La₁₀Se₁₉ (space group P4₂/n, No. 86), H in an interstitial position, in the growth regime where the defect forms most readily by r2SCAN+rVV10 with HSE06 band edges → defect formation energy ΔHD,q (q = +1, EF = EV) 0.77 eV, defect formation energy ΔHD,q (q = -1, EF = EV) 2.28 eV
Dy(SeO₃)Cl (space group Pnma, No. 62), Cl–O antisite pair, charge: 0 by DFT-r2SCAN → ΔE for site exchange of a nearby atom pair 2.88 eV
Sr2SnS5 (space group P21212), (010) surface, ending in S over SrS by DFT-r2SCAN → out-of-plane displacement of outer sulfur atoms (positive away from the slab centre) 0.01 Å
BaAl₂O(BO₃)₂ (space group R32, No. 155) by DFT-r2SCAN → cell volume per atom 14.9 Å³/atom